## O3-NaScO2
HSEsol results
computed energy band gap: 5.77 eV

## Cs2GeF6 (Fm-3m)
HSE06@PBE results
computed energy band gap: 8.69 eV

## BaMg2Sb2 (P-3m1), +0.8% biaxial strain in the (0001) plane
HSE06@PBE results
computed energy band gap: 1.35 eV

## HfSiTe (P4/nmm)
HSE06 results
computed energy band gap: 0.00 eV

## delafossite InCuO2 (R-3m)
HSE06 results
computed energy band gap: 1.70 eV

## BeZnSeTe (P3m1), -1.5% biaxial strain in the (0001) plane
r2SCAN results
computed energy band gap: 1.97 eV

## zinc-blende CdS
HSE06 results
computed energy band gap: 2.21 eV
experiment: band gap 2.4 eV (zincblende, 300 K, direct)

## WMoGeSi3 (P4mm)
r2SCAN results
computed energy band gap: 0.00 eV

## Mg2Si (Fm-3m)
PBEsol results
remark: doubtful: the gap is so narrow that the bands may be crossed or inverted
computed energy band gap: 0.12 eV
experiment: band gap 0.77 eV (antifluorite, 0 K, indirect)

## β1-Cu3Al (Fm-3m), +0.8% biaxial strain in the (001) plane
LDA (VWN) results
computed energy band gap: 0.00 eV

## zinc-blende GaP (F-43m)
B3LYP results
computed energy band gap: 2.86 eV
experiment: band gap 2.25 eV (zincblende, 300 K)

## B3 BeTe, +1.6% biaxial strain in the (001) plane, other dimensions held
HSEsol results
computed energy band gap: 2.49 eV
experiment: unstrained BeTe (F-43m): band gap 2.8 eV

## purple plague (AuAl2) (Fm-3m), on the lattice of AuGa2
PBE+D3 results
computed energy band gap: 0.00 eV
experiment: unstrained AuAl2 (Fm-3m): band gap 0 eV (a metal, no gap)

## TiNbSi (P3m1)
vdW-DF-cx results
computed energy band gap: 0.00 eV

## CdHgZnTe3 (P3m1), on the lattice of MgHgZnTe3
HSE06@PBE results
computed energy band gap: 0.97 eV

## rock-salt MgS, at 15 GPa
HSE06@PBE results
computed energy band gap: 4.22 eV